First-principles data

crystal, space group, system, theory, result
ZnBi2Te, R3m, on the lattice of ZnSb2Te, rev-vdW-DF2, elastic constant C44 9.05 GPa; Poisson's ratio (Hill average) 0.375
AgCu, P4/mmm, -, SevenNet-l3i5 (machine-learned potential), elastic constant C44 55.03 GPa; Poisson's ratio (Hill average) 0.366; longitudinal speed of sound in a polycrystal 4.159 km/s; transverse speed of sound in a polycrystal 1.909 km/s; elastic Debye temperature 259.7 K
Cd2Mg6S5Te3, P3m1, -, PET-MAD-S 1.6 (machine-learned potential), elastic constant C44 14.56 GPa; Poisson's ratio (Hill average) 0.339; longitudinal speed of sound in a polycrystal 4.492 km/s; transverse speed of sound in a polycrystal 2.215 km/s; elastic Debye temperature 246.8 K
ordered AlP0.2As0.4Sb0.4, I-4m2, -, PET-OMAD-S+D3(BJ) (machine-learned potential), elastic constant C44 43.33 GPa; Poisson's ratio (Hill average) 0.295; Vickers hardness (empirical estimate) 4.772 GPa; longitudinal speed of sound in a polycrystal 5.296 km/s; transverse speed of sound in a polycrystal 2.855 km/s; elastic Debye temperature 329.2 K